Computed values

When AgSbS2 (phase not stated) is measured, the band gap is 1.72 eV.
Task: estimate the HSE12 result for monoclinic AgSbS2 (P2/c, #13).
Answer: calculated band gap 1.5 eV

Q: What does LDA give for the (110) surface of NiAl5 (P4/mmm) (7.9 Å film)?
A: The calculated band gap is 0.0 eV.

Q: What does HSE06 give for rhombohedral Ir2Ta3Zr3 (R32, #155)?
A: The calculated band gap is 0.0 eV.

Task: estimate the HSE12s result for monoclinic W2Ta2C3Si (010) (C2/m, #12) (t_film = 7.7 Å).
Answer: calculated band gap 0.0 eV